According to HSE12, TiNiAl4 [P2/c] (remark: doubtful: it includes the strain energy of another functional's geometry) has an energy relative to the F222 order of -64.53 meV/atom.